First-principles data

| Compound | Space group | System | Functional | Remark | Result |
|---|---|---|---|---|---|
| monoclinic ZrO2 | P21/c | Ti on Zr's site next to interstitial O, charge +1, spin 1/2, about C1 symmetry, nucleus: O with 3 Zr at 2.05 to 2.15 Å and 1 O at 2.36 Å, 2.36 Å from the atom with the most spin | r²SCAN on HSE06 geometries | - | electric quadrupole interaction constant eQV_zz/h of O-17 0.93 MHz; ∫(ρ↑ − ρ↓) dV over the atom's Voronoi cell 0.090 electrons |
| GaN | - | V_N-Mg_Ga pair, net spin 1 μB at charge +1 and 0 μB at charge 0 | HISS | one charge is never the lowest (negative U); such barriers missed their lab check, and real ones can be far lower | classical activation energy for electron capture at charge +1, from the CC diagram 0.81 eV; Marcus electron-capture barrier, q = +1 0.79 eV; nonradiative hole capture barrier in the Marcus approximation, charge state 0 before capture 0.01 eV |